Computed values

* monoclinic ScRb₂CsCl₆ (P2₁/c): r²SCAN+SOC valence spin splitting 0.00 meV, valence spin splitting coefficient α 0.00 eV Å, conduction spin splitting 0.00 meV, conduction spin splitting coefficient α 0.00 eV Å
* K2TlPaF8 (I-4m2): r²SCAN+SOC valence spin splitting 8 meV, conduction spin splitting 34 meV
* orthorhombic C₁₀H₁₀N₄O₆ (Fdd2): r²SCAN+SOC valence spin splitting 0.00 meV, conduction spin splitting 0.00 meV
* pyrite-type CdSe2 (Pa-3): r²SCAN+SOC valence spin splitting 0.00 meV, valence spin splitting coefficient α 0.00 eV Å, conduction spin splitting 0.00 meV, conduction spin splitting coefficient α 0.00 eV Å
* triclinic Zn₇Sr₂F₁₈ (P1̄): r²SCAN+SOC valence spin splitting 0.00 meV, valence spin splitting coefficient α 0.00 eV Å, conduction spin splitting 0.00 meV, conduction spin splitting coefficient α 0.00 eV Å
* monoclinic KH₇C₃O₃ (C2/m): r²SCAN+SOC valence spin splitting 0.00 meV, valence spin splitting coefficient α 0.00 eV Å, conduction spin splitting 0.00 meV, conduction spin splitting coefficient α 0.00 eV Å
* orthorhombic PdP₂O₆ (Pmna): r²SCAN+SOC valence spin splitting 0.00 meV, valence spin splitting coefficient α 0.00 eV Å, conduction spin splitting 0.00 meV, conduction spin splitting coefficient α 0.00 eV Å
* trigonal IrHgRbF₆ (P312): r²SCAN+SOC valence spin splitting 160 meV, conduction spin splitting 10 meV, conduction spin splitting coefficient α 0.20 eV Å
* rhombohedral FrKCl₂O₈ (R3̄m): r²SCAN+SOC valence spin splitting 0.00 meV, valence spin splitting coefficient α 0.00 eV Å, conduction spin splitting 0.00 meV, conduction spin splitting coefficient α 0.00 eV Å
* monoclinic SnBa₂S₄ (P2₁/c): r²SCAN+SOC valence spin splitting 0.00 meV, valence spin splitting coefficient α 0.00 eV Å, conduction spin splitting 0.00 meV, conduction spin splitting coefficient α 0.00 eV Å
* tetragonal CaKRb₂F₅ (P4/mmm): r²SCAN+SOC valence spin splitting 0.00 meV, valence spin splitting coefficient α 0.00 eV Å, conduction spin splitting 0.00 meV, conduction spin splitting coefficient α 0.00 eV Å
* triclinic C₁₉H₁₄N₂ (P1̄): r²SCAN+SOC valence spin splitting 0.00 meV, valence spin splitting coefficient α 0.00 eV Å, conduction spin splitting 0.00 meV, conduction spin splitting coefficient α 0.00 eV Å
* orthorhombic ZrLiCsS₃ (Cmcm): r²SCAN+SOC valence spin splitting 0.00 meV, valence spin splitting coefficient α 0.00 eV Å, conduction spin splitting 0.00 meV, conduction spin splitting coefficient α 0.00 eV Å
* hexagonal Bi₂BaS₄ (P6̄): r²SCAN+SOC valence spin splitting 1 meV, conduction spin splitting 16 meV
* monoclinic HfAg₂Tl₂Te₄ (C2/m): r²SCAN+SOC valence spin splitting 0.00 meV, valence spin splitting coefficient α 0.00 eV Å, conduction spin splitting 0.00 meV, conduction spin splitting coefficient α 0.00 eV Å
* orthorhombic C₆H₅BrN₂O₂ (Pna2₁): r²SCAN+SOC valence spin splitting 1 meV, conduction spin splitting 0.00 meV